monoclinic ordered PtPdGe₀.₅Si₁.₅ (Pm, no. 6) by LAK -> density of states within about 0.2 eV of the Fermi level 0.264 states/eV per atom